Computed values

[PBEsol] hexagonal ordered Hg0.5Zn0.5S0.5Se0.5 (P6_3mc) (remark: doubtful: the gap is so narrow that the bands may be inverted): m_e* = 0.03 m_e
[r2SCAN+D3(BJ)] trigonal V3MoS5Se3 (P3m1): net spin moment = 0.24 μB per atom
[PBEsol+D3(BJ)] InSn (P-6m2): average volume per atom = 24.5 Å³/atom
[LDA] tetragonal Mg3Ti2Ru (P4/mmm): average volume per atom = 17.7 Å³/atom